Simulation summary

compound  symmetry  system  theory  remark  result
TiSnPtS6  No. 146  (0001) in-plane biaxial strain of +1%  DFT (LDA)  doubtful: it relaxed to a cell whose proportions differ from the given one's by over 8%  strain-induced change in total energy 2.377 meV per atom; half-trace of the in-plane stress tensor (compression negative) 1.619 GPa
CrCoPt6  No. 99  (001) in-plane biaxial strain of +2%  PET-OMat-S (machine-learned potential)  -  strain-induced change in total energy 7.713 meV per atom; half-trace of the in-plane stress tensor (compression negative) 4.074 GPa
arsenic selenide (As2Se3)  No. 12  under uniaxial strain of -1% in the [010] direction  PET-OMAD-S+D3(BJ) (machine-learned potential)  -  strain-induced change in total energy 0.406 meV per atom; uniaxial stress (tension positive) -0.578 GPa
SiGe3  P3m1  -1.5% biaxial strain in the (0001) plane  GFN1-xTB (tight binding)  -  strain-induced change in total energy 5.424 meV per atom; half-trace of the in-plane stress tensor (compression negative) -2.497 GPa
fcc neptunium dihydride  -  +2.4% (001) biaxial strain, out-of-plane dimension fixed  hybrid DFT (HSE06)  not the ground state; doubtful: the cells may be in different spin or electronic states, so their differences needn't come from the stated change  strain-induced change in total energy 0.772 meV per atom; half-trace of the in-plane stress tensor (compression negative) 2.994 GPa
Co3Ni4  I4/mmm  +1.6% uniaxial strain along [001]  MEAM (force field)  -  strain-induced change in total energy 1.475 meV per atom; uniaxial stress (tension positive) 2.700 GPa
Li8SnGeO8  No. 38  [010]–[001] shear strain: +4.5%  rigid-ion Morse (force field)  -  strain-induced change in total energy 1.987 meV per atom; τ 1.342 GPa
SrCuO2  No. 63  under uniaxial strain of -1% in the [010] direction  DFT-PBEsol  doubtful  strain-induced change in total energy 0.607 meV per atom; uniaxial stress (tension positive) -1.416 GPa
C11b Cr2Al  No. 139  under uniaxial strain of -1% in the [100] direction  PET-MAD-S 1.6 (machine-learned potential)  -  strain-induced change in total energy 0.938 meV per atom; uniaxial stress (tension positive) -2.382 GPa
Hg3Cu7  C2/m  -1.5% uniaxial strain along [001]  DFT-PBEsol  doubtful  strain-induced change in total energy 1.429 meV per atom
NiPt  No. 10  +3% [001] uniaxial strain, lateral dimensions fixed  MEAM (force field)  -  strain-induced change in total energy 11.06 meV per atom; uniaxial stress (tension positive) 8.659 GPa
ilmenite-type ZnTiO3  R-3  +3% biaxial strain in the (0001) plane, other dimensions held  rigid-ion Morse (force field)  -  strain-induced change in total energy 24.69 meV per atom; half-trace of the in-plane stress tensor (compression negative) 11.87 GPa